Calculated properties

- GaK2LiP2 (Ibam, #72): DFT (PBEsol) bulk modulus 29 GPa
- In2GaAlO6 (R-3): DFT (r2SCAN) bulk modulus 170 GPa
- Mg<sub>2</sub>Cu<sub>3</sub>Ga (P6<sub>3</sub>/mmc): hybrid DFT (HSE06) bulk modulus 86 GPa
- Hf6NO (R-3): SevenNet-l3i5 (machine-learned potential) bulk modulus 146 GPa
- Rb<sub>3</sub>K<sub>2</sub>CuP<sub>2</sub> (R-3m): GAM bulk modulus 17 GPa
- ordered Pt<sub>3</sub>Al<sub>0.5</sub>In<sub>0.5</sub> (Fm-3m): SevenNet-0 (machine-learned potential) bulk modulus 221 GPa
- A15 V3Pt (Pm-3n): DFT (PBEsol) bulk modulus 240 GPa
- Ca3Pt2In3 (P-62m): DFT (PBEsol) bulk modulus 54 GPa
- CaIr4Si2 (P42/mnm): DFT (PBEsol) bulk modulus 221 GPa
- ordered AlSb<sub>0.5</sub>As<sub>0.5</sub> (Cmmm): DFT (PBEsol) bulk modulus 56 GPa
- In6Ga2As4Sb3P (Fmm2): MACE-MPA-0 (machine-learned potential) bulk modulus 49 GPa
- Rh<sub>3</sub>Ni<sub>7</sub> (C2/m): DFT (PBEsol) bulk modulus 233 GPa
- Ru<sub>2</sub>PtNiAl<sub>4</sub> (P4mm): DFT (PBEsol) bulk modulus 202 GPa
- ordered Zn<sub>0.5</sub>Mg<sub>0.25</sub>Cd<sub>0.25</sub>S<sub>0.75</sub>Se<sub>0.25</sub> (Pm): DFT (r2SCAN) bulk modulus 66 GPa
- ordered NbAs<sub>0.375</sub>P<sub>0.625</sub> (Pmm2): PET-MAD-S 1.6 (machine-learned potential) bulk modulus 165 GPa
- ZnGeSbAs (I2<sub>1</sub>2<sub>1</sub>2<sub>1</sub>): DFT (LDA) bulk modulus 66 GPa
- MgZn<sub>2</sub>V<sub>2</sub>O<sub>8</sub> (C2/m): HISS bulk modulus 136 GPa
- Zn<sub>2</sub>VO<sub>4</sub> (C2/m): PET-OMat-S (machine-learned potential) bulk modulus 140 GPa
- ordered LaCo<sub>2</sub>Si<sub>0.5</sub>Ge<sub>0.5</sub>N (Amm2): DFT (PBEsol) bulk modulus 164 GPa
- SrAlSi2 (P-3m1): hybrid DFT (HSE06) bulk modulus 60 GPa
- CdGaAsS (R3m): DFT (PBEsol) bulk modulus 65 GPa
- BaPdS<sub>2</sub> (Cmcm): optPBE-vdW bulk modulus 43 GPa
- ordered In<sub>0.75</sub>Ga<sub>0.25</sub>Te<sub>0.125</sub>Se<sub>0.625</sub>S<sub>0.25</sub> (Cm): MACE-MPA-0+D3(BJ) (machine-learned potential) bulk modulus 30 GPa
- CdPbTa<sub>2</sub>O<sub>7</sub> (Imma): MACE-MPA-0+D3(BJ) (machine-learned potential) bulk modulus 169 GPa